Simulation summary

When MnZnC2O6 [R-3] is calculated with PBEsol, the mean electron effective mass is 1.64 m_e.

When GeSi<sub>2</sub>N<sub>4</sub> [Pm, #6] (uniaxial strain ∥ [100]: +1%) is calculated with PBE, the mean electron effective mass is 0.40 m_e.

We ran LDA on YGaAl<sub>2</sub>N<sub>4</sub> [P-42m, #111] and found that its mean electron effective mass is 0.24 m_e.

We ran PBEsol on Ga<sub>2</sub>AlPAs<sub>2</sub> [P3m1, #156] and found that its mean electron effective mass is 0.08 m_e.

We ran PBE+D3(BJ) on In<sub>3</sub>GaSe<sub>4</sub> [P3m1, #156] (uniaxial strain ∥ [1-100]: -1%) and found that its mean electron effective mass is 0.08 m_e.

We ran SCAN on γ-TaNO and found that its mean electron effective mass is 1.20 m_e.

We ran AM05 on wolframite-type magnesium wolframate [P2/c, #13] (remark: doubtful: the differences between the cells may be largely numerical noise or rounding) and found that its mean electron effective mass is 2.22 m_e.

When MgSnO3 [P4mm] (on the lattice of MgGeO3) is calculated with vdW-DF, the mean electron effective mass is 0.27 m_e.

We ran vdW-DF-cx on MgZn<sub>5</sub>O<sub>6</sub> [Cm, #8] and found that its mean electron effective mass is 0.20 m_e.

We ran GLLB-SC on B4N3P [R-3m] (+1.5% shear strain between [1-100] and [11-20]) and found that its mean electron effective mass is 0.81 m_e.

We ran PBEsol on Lu<sub>2</sub>YAlO<sub>6</sub> [I4/m, #87] and found that its mean electron effective mass is 0.36 m_e.

We ran PBE on zinc blende ZnSe (uniaxial strain ∥ [110]: +2.4%) and found that its mean electron effective mass is 0.09 m_e. Measurements on unstrained ZnSe (zincblende, F-43m) find an electron mass of 0.14 m_e (300 K).

We ran LDA on yttrium monoaluminate (YAlO<sub>3</sub>) [R-3c, #167] and found that its mean electron effective mass is 1.05 m_e.

When La<sub>2</sub>ZnZrO<sub>6</sub> [Fm-3m, #225] is calculated with LDA, the mean electron effective mass is 0.67 m_e.

We ran PW91 on GeBiSb<sub>3</sub>Te<sub>7</sub> [P3m1, #156] (remark: doubtful: the gap is so narrow that the bands may be inverted) and found that its mean electron effective mass is 0.10 m_e.

When Na<sub>2</sub>AgBi<sub>3</sub>S<sub>6</sub> [C2/m, #12] is calculated with PBE, the mean electron effective mass is 0.24 m_e.